SiGeO4 (space group F-43m, no. 216) was studied in SevenNet-0 (machine-learned potential), where its energy of mixing ΔE_mix (reference states: SiO2 and GeO2, both in space group Fd-3m) equals 2.058 meV/atom.